| formula | symmetry | case | theory | ionization energy [eV] | experiment |
|---|---|---|---|---|---|
| SnZnO2 | Pm | (010) surface, 11.9 Å film | PBEsol | 4.31 | - |
| AgPb2ClBr4 | C2/m, monoclinic | (100) face, 5.9 Å thick | PBEsol | 5.81 | - |
| SrGeF6 | Fm-3m | (001) surface, 12.6 Å film | r2SCAN | 9.22 | - |
| InSiS3 | P-31m, trigonal | free-standing 2D crystal, 2 ML | HSE12s | 6.94 | - |
| BeGeN2 | Pna2_1, orthorhombic | (010) face, 14.8 Å thick | vdW-DF2 | 6.48 | - |
| Ca2In2S5 | P-3m1 | sheet, 2 layers | rSCAN | 5.91 | - |
| Cs2NaMnH6 | P-3m1, trigonal | (11-20) face, 6.2 Å thick | r2SCAN | 1.68 | - |
| KBaSb | P6_3/mmc, hexagonal | (11-20) face, 8.9 Å thick | MS2 | 2.80 | - |
| BaCa2Br6 | P-31m, trigonal | (11-20) face, 14.7 Å thick | r2SCAN | 7.25 | - |
| InAlS3 | Cmc21 | sheet, 1 layer | HISS | 8.00 | - |
| tin(II) oxide | P2_12_12_1, orthorhombic | (010) face, 13.6 Å thick | EV93 | 4.32 | SnO (P4/nmm): ionisation energy 4.65 eV (film, p-type, measured in air, photoelectron spectroscopy in air) |
| ordered GaP0.5As0.5 | P2_1/m, monoclinic | (010) face, 13.7 Å thick | HSE06 | 5.26 | - |
| K2PdS2 | Pbam, orthorhombic | (100) face, 13.6 Å thick | LDA | 3.80 | - |
| aluminium monotelluride | C2/m, monoclinic | free-standing 2D crystal, layer count 1 | HSE06@PBE | 5.33 | - |
| WSTe | - | neutral vacant W site (Va_{W}) (12-fold site) in a sheet, 36-atom supercell | HISS | 5.37 | - |
| Sc2GeTe4 | I-4m2 | (100) surface, 8.7 Å film | HSEsol | 5.11 | - |